First-principles data

Compound & System & Theory & Remark & Initial-state O 1s binding energy relative to the average for oxygen in the defect-free film [eV] & Initial-state O 1s core-level shift (CLS) from the same atom's binding energy in the pristine structure [eV] \\
\hline
amorphous In-Ga oxide (In:Ga = 2:1) & O atom (bonded to 1 In and 2 Ga; 3.35 Å from the defect) at interstitial H (charge +1; as a hydroxyl; nearest metals Ga at 2.6 Å, In at 2.7 Å, In at 2.8 Å, In at 2.8 Å and Ga at 3.1 Å) & DFT (r2SCAN) & not checked against measurements; a learned potential made the glass; without the cell's charged background, about 0.2 eV higher per unit of positive charge; with the core hole its sign may differ & -0.27 & 0.31 \\
amorphous In-Zn oxide (In:Zn = 1:3) & O atom (bonded to 1 In and 3 Zn; 3.38 Å from the defect) at an O vacancy (charge 0; the missing O was bonded to 2 In and 1 Zn; nearest metals In at 2.0 Å, In at 2.1 Å, Zn at 2.6 Å, Zn at 2.8 Å and Zn at 3.4 Å) & DFT (r2SCAN) & not checked against measurements; a learned potential made the glass; it may ionize in a larger cell; with the core hole its sign may differ & 0.06 & 0.01 \\